Computed values

4H-silicon carbide in P6_3mc, substitutional beryllium impurity at the silicon site next to a substitutional vanadium impurity at the silicon site, 4H polytype, charge 0, spin 1/2, on the hexagonal site of Si and the quasi-cubic site of Si, about C1 symmetry, nucleus: Si with 4 C at 1.86 to 1.90 Å, 1.86 Å from the atom with the most spin, the highest in isotropic coupling's size of 3 such
functional: r2SCAN on HSE06 geometries
remark: the isotropic part lacks core polarization
isotropic hyperfine constant a(²⁹Si): 25.5 MHz
axial component b of the ²⁹Si hyperfine tensor (A∥ = a + 2b): -1.26 MHz